First-principles data

PET-MAD-S 1.6 (machine-learned potential) predicts that FrRb₂NbTe₄ [I4̄2m] has an elastic constant C11 of 24.73 GPa, an elastic constant C12 of 4.68 GPa, an elastic constant C13 of 3.76 GPa, an elastic constant C33 of 23.43 GPa and an elastic constant C44 of -1.29 GPa.